GePtO4 (P2/m, #10) / MACE-MPA-0 (machine-learned potential) (remark: doubtful) / lowest zone-center optical phonon frequency (negative if imaginary): 74.63 cm-1
RbKCsTiOF5 (Imm2, #44) / r²SCAN / lowest zone-center optical phonon frequency (negative if imaginary): -70.00 cm-1
Ba2TiSnO6 (Fm-3m) / MACE-MPA-0 (machine-learned potential) / lowest zone-center optical phonon frequency (negative if imaginary): 122.8 cm-1
CaMgSeS (Amm2, #38), [010] axis strained by -3.6%, remaining dimensions unchanged / PBEsol / lowest zone-center optical phonon frequency (negative if imaginary): -91.86 cm-1
AuBiS2 (R-3m, #166), biaxially strained by +1.5% in the (0001) plane, cell otherwise fixed / r²SCAN / lowest zone-center optical phonon frequency (negative if imaginary): 37.24 cm-1 / mean clamped-ion dielectric constant: 8.643 / n_∞ (orientational average): 2.940
ilmenite-type zinc metatitanate, uniaxial strain ∥ [0001]: +2.25% / r²SCAN+D3(BJ)-ATM / lowest zone-center optical phonon frequency (negative if imaginary): 133.9 cm-1 / mean clamped-ion dielectric constant: 5.282 / n_∞ (orientational average): 2.298 / optical anisotropy Δn (n_e − n_o): -0.204
TiTa3 (Immm, #71), external pressure of 8 GPa / PBEsol / lowest zone-center optical phonon frequency (negative if imaginary): 68.88 cm-1
CaInMnF6 (P312) / PBEsol / lowest zone-center optical phonon frequency (negative if imaginary): -260.8 cm-1
L10 iron platinum (P4/mmm, #123) / LDA / lowest zone-center optical phonon frequency (negative if imaginary): 170.1 cm-1
CuScO2 (Pna21) / PBEsol / lowest zone-center optical phonon frequency (negative if imaginary): 66.94 cm-1
TiFeCoSi (F-43m, #216), using the CrFeCoSi cell parameters / BEEF-vdW / lowest zone-center optical phonon frequency (negative if imaginary): 269.5 cm-1
ordered InZr0.5Ti0.5 (P4mm, #99) / PET-OMAD-S (machine-learned potential) / lowest zone-center optical phonon frequency (negative if imaginary): 23.07 cm-1
GaAl2N3 (I4/mmm, #139), external pressure of 10 GPa / r²SCAN / lowest zone-center optical phonon frequency (negative if imaginary): 215.7 cm-1 / average lattice thermal conductivity at room temperature: 40.64 W m-1 K-1 / in-plane (⊥ c) lattice thermal conductivity at room temperature: 45.92 W m-1 K-1 / κ_l,avg (300 K, no isotope scattering): 41.07 W m-1 K-1
Na2Li2ZrO4 (C2/m, #12) / PET-OMat-S (machine-learned potential) / lowest zone-center optical phonon frequency (negative if imaginary): 141.2 cm-1 / average lattice thermal conductivity at room temperature: 7.367 W m-1 K-1 / κ_l,avg (300 K, no isotope scattering): 7.426 W m-1 K-1
AlBN2 (P3m1, #156), -1% biaxial strain parallel to (0001) / r²SCAN / lowest zone-center optical phonon frequency (negative if imaginary): 318.0 cm-1 / average lattice thermal conductivity at room temperature: 38.56 W m-1 K-1 / in-plane (⊥ c) lattice thermal conductivity at room temperature: 32.73 W m-1 K-1 / κ_L along the c axis at room temperature: 50.21 W m-1 K-1 / κ_l,avg (300 K, no isotope scattering): 38.97 W m-1 K-1
Ga4PAs2Sb (Pmm2, #25) / GFN1-xTB (tight binding) / lowest zone-center optical phonon frequency (negative if imaginary): 38.58 cm-1
Hf3In3Al2 (P-62m) / SevenNet-l3i5 (machine-learned potential) (remark: doubtful: it relaxed to a cell whose proportions differ from the given one's by over 8%) / lowest zone-center optical phonon frequency (negative if imaginary): 56.67 cm-1
Sn5GeSi3C (Cm, #8), -4.5% biaxial strain parallel to (001) / PBEsol / lowest zone-center optical phonon frequency (negative if imaginary): 40.57 cm-1
In2Ga2PSb3 (P3m1, #156), using the In2Ga2AsSb3 cell parameters / PET-MAD-S 1.6 (machine-learned potential) / lowest zone-center optical phonon frequency (negative if imaginary): 31.17 cm-1
Sc3Pb (P63/mmc, #194) / HISS / lowest zone-center optical phonon frequency (negative if imaginary): 80.86 cm-1
RbCdInBr6 (P312, #149), using the RbCdInCl6 cell parameters / r²SCAN+D3(BJ)-ATM / lowest zone-center optical phonon frequency (negative if imaginary): 24.39 cm-1 / mean clamped-ion dielectric constant: 3.377 / n_∞ (orientational average): 1.838 / optical anisotropy Δn (n_e − n_o): -0.099
NiTa (P4/nmm, #129) / PBEsol / lowest zone-center optical phonon frequency (negative if imaginary): 140.8 cm-1
GePTe3 (R-3, #148), biaxially strained by +3% in the (0001) plane, cell otherwise fixed / r²SCAN+D3(BJ) (remark: doubtful: it relaxed to a cell whose proportions differ from the given one's by over 8%) / lowest zone-center optical phonon frequency (negative if imaginary): 35.64 cm-1
ordered In0.2Al0.8P (I-4m2, #119) / r²SCAN / lowest zone-center optical phonon frequency (negative if imaginary): 73.91 cm-1 / mean clamped-ion dielectric constant: 7.710 / n_∞ (orientational average): 2.777